* NbCu in No. 129: r2SCAN+rVV10 mean surface energy of the equilibrium shape 2.362 J/m², flatness of the equilibrium shape 1.01, elongation of the equilibrium shape 1, sphericity of the equilibrium shape 0.97, formation energy of a 5 nm particle 0.438 eV per atom
* AgZn2BO4 in Pmn21: r2SCAN+rVV10 bulk modulus 168 GPa
* Sr3W2O9 in No. 15: DD-r2SCANH with spin-orbit coupling calculated band gap 5.31 eV
* ordered Hf0.5Zr0.5Ge2 in No. 38: DFT-r2SCAN surface energy of the lowest termination of the easiest face 1.19 J/m²